rhombohedral MgAs2TiS6 (space group R3, rhombohedral) | PET-OMat-S (machine-learned potential) | V/N: 22.3 Å³ per atom
orthorhombic ScCu6Al6 (space group Immm, orthorhombic) | PET-OMAD-S (machine-learned potential) | V/N: 13.7 Å³ per atom
orthorhombic TiNb3O8 (space group Immm, orthorhombic), P = 8 GPa | SCAN | electronic density of states near the Fermi level (within about 0.4 eV): 0.329 states/eV per atom
rhombohedral ZrTaNbVC4 (space group R3m, rhombohedral), (0001) biaxial strain, ε = +1% | PBEsol | V/N: 11.0 Å³ per atom
tetragonal Hf3NbO8 (space group P-4m2, tetragonal) | PBE (remark: without LO-TO splitting) | highest-frequency Γ mode without LO–TO splitting: 661 cm-1
cubic PbSrTi2O6 (space group Fm-3m, cubic) | r2SCAN | a: 7.854 Å | D_calc: 6.670 g/cm³ | average nearest-neighbor distance: 2.126 Å | d_min(Sr–first shell): 2.777 Å | d_max from Sr to its first coordination shell: 2.777 Å
monoclinic Sn2Si4C5Ge (space group Cm, monoclinic) | PBEsol | electronic density of states near the Fermi level (within about 0.4 eV): 0.126 states/eV per atom | Hill-averaged shear modulus GH: 92.83 GPa | Young's modulus (Voigt–Reuss–Hill average): 231.7 GPa | νH: 0.248 | theoretical Vickers hardness (Hv, empirical model): 14.02 GPa | aggregate compressional wave velocity VP: 7.500 km s⁻¹
monoclinic HfSiO4 (space group C2/m, monoclinic) | SevenNet-0 (machine-learned potential) | lowest zone-centre optic mode frequency (negative when imaginary): -238.6 cm-1
cubic perovskite PbSnO3 (space group Pm-3m) | PBE | enthalpy of formation: -1.32 eV atom⁻¹
tetragonal BaSr2Ge3O9 (space group P4/mmm, tetragonal) | MACE-MPA-0 (machine-learned potential) | bulk elastic modulus: 160 GPa
Nb2VN3 (space group P-3m1), at 3 GPa | PBEsol | V/N: 9.7 Å³ per atom
LiMnVF6 (space group P42nm) | LDA | calculated band gap Eg: 0.00 eV